We ran HSE06 on Ge substituting for Pb (8-fold site) in PbZrO3 [Pbam] (1 in 8) and found that its a-axis lattice constant is 5.899 angstrom, its b-axis lattice constant is 11.79 angstrom, its cell parameter along the c axis is 8.190 angstrom, its average distance from the dopant site to its 8 nearest neighbors is 2.668 angstrom and its volumetric strain based on volume per atom is -0.609 %.
We ran r²SCAN on Se substituting for O (3-fold site) in MgNi4O8 [R-3m] (1 in 16) (remark: not the ground state) and found that its a-axis lattice constant is 5.734 angstrom, its cell parameter along the c axis is 14.48 angstrom, its average distance from the dopant site to its 3 nearest neighbors is 2.296 angstrom and its volumetric strain based on volume per atom is 2.375 %.
We ran r2SCAN+D3(BJ) on trigonal ordered Hf0.8Zr0.2S0.2Se1.8 [No. 156] and found that its a-axis lattice constant is 3.748 angstrom and its cell parameter along the c axis is 30.83 angstrom.
When sulfur-site antimony (Sb_S) (next to 3 Mo) in hexagonal MoTaS4 [No. 187] (1 in every 16 substituted) is calculated with r2SCAN+rVV10, the a-axis lattice constant is 3.274 angstrom, the cell parameter along the c axis is 12.37 angstrom, the average distance from the dopant site to its 3 nearest neighbors is 2.768 angstrom and the volumetric strain based on volume per atom is 1.517 %.
We ran PBEsol on silicon-site germanium (Ge_Si) (site 1 of 2) in beta-Pt2Si (doped with 16.7% germanium) and found that its a-axis lattice constant is 6.528 angstrom, its cell parameter along the c axis is 3.548 angstrom, its average distance from the dopant site to its 9 nearest neighbors is 2.557 angstrom and its volumetric strain based on volume per atom is 1.268 %.
We ran PBEsol on a (11-20)-oriented slab of Ca2LaAg2Ge2 (slab thickness of about 11 Å, surface indexed in the ordered cell) and found that its a-axis lattice constant is 7.903 angstrom, its b-axis lattice constant is 9.577 angstrom, its avg. NN distance r_NN is 2.798 angstrom and its z_max − z_min of the atomic positions is 9.681 angstrom.
When oxygen-site fluorine (F_O) (site 3 of 3) in orthorhombic WO3 [No. 19] (1 in every 24 substituted) is calculated with PBEsol, the a-axis lattice constant is 5.367 angstrom, the b-axis lattice constant is 5.367 angstrom, the cell parameter along the c axis is 7.706 angstrom, the average nearest-neighbor distance at the doped site is 2.042 angstrom and the volumetric strain based on volume per atom is 1.672 %.
We ran r²SCAN on Mn substituting for Ti (next to 8 Ga and 4 Ti) in Ti3Ga5 [Pmmm] (1 in 12) and found that its a-axis lattice constant is 3.854 angstrom, its b-axis lattice constant is 3.968 angstrom, its cell parameter along the c axis is 8.046 angstrom, its average distance from the dopant site to its 12 nearest neighbors is 2.790 angstrom and its volumetric strain based on volume per atom is -0.441 %.
When monoclinic Sr2Ni2Sn2N [No. 12] is calculated with r²SCAN, the a-axis lattice constant is 11.61 angstrom, the b-axis lattice constant is 4.164 angstrom, the cell parameter along the c axis is 7.539 angstrom, the density ρ is 5.969 g cm⁻³, the avg. NN distance r_NN is 2.259 angstrom and the conventional unit cell angle β is 123.8 deg.
We ran HSE06 on CuHg2AlS4 [I-4] and found that its a-axis lattice constant is 5.632 angstrom, its cell parameter along the c axis is 11.08 angstrom, its density ρ is 5.857 g cm⁻³, its avg. NN distance r_NN is 2.350 angstrom and its average distance from Hg to its 4 nearest neighbors is 2.566 angstrom.
When Ag5Se [P-62m] is calculated with r²SCAN, the a-axis lattice constant is 5.123 angstrom and the cell parameter along the c axis is 4.771 angstrom.
When rhombohedral Mg2YPd4Zn [No. 166] is calculated with r²SCAN, the a-axis lattice constant is 4.521 angstrom and the cell parameter along the c axis is 22.89 angstrom.